compound  method  remark  valence band offset Ev(film) − Ev(substrate) [eV]  conduction band offset Ec(film) − Ec(substrate) [eV]
monoclinic PrNbO4 (22-1) on top of rhombohedral RbLuS2 (0001)  r²SCAN+rVV10 with HSE06 band edges  4f levels left out  -4.46  -2.45